{"formula": "Ni5As2", "sg": "Ibam, orthorhombic", "case": "(110) facet, 10.3 Å film", "xc": "DFT-HSE06", "calculated energy band gap [eV]": 0.0}
{"formula": "SnCo3Ge2", "sg": "P6/mmm, hexagonal", "xc": "DFT-PBEsol", "calculated energy band gap [eV]": 0.0}
{"formula": "Cs4Rb4Te3Se", "sg": "I4mm, tetragonal", "xc": "evGW0@r²SCAN", "calculated energy band gap [eV]": 3.2}
{"formula": "Ag2TeI4", "sg": "I4/m", "case": "(100) surface, 12.0 Å film", "xc": "HSEsol", "calculated energy band gap [eV]": 1.9}
{"formula": "Au2Sn3", "sg": "R-3c, rhombohedral", "case": "(11-20) facet, 10.9 Å film", "xc": "DFT-HSE06", "calculated energy band gap [eV]": 0.0}
{"formula": "Cu2Al2TeSeS2", "sg": "P1, triclinic", "xc": "DFT-HSE06", "calculated energy band gap [eV]": 2.3}
{"formula": "Ca3Pd2Au7", "sg": "C2/m, monoclinic", "case": "(100) facet, 13.5 Å film", "xc": "DFT-HSE06", "calculated energy band gap [eV]": 0.0}
{"formula": "CuInGa3", "sg": "P2_1/m, monoclinic", "xc": "HSEsol", "calculated energy band gap [eV]": 0.0}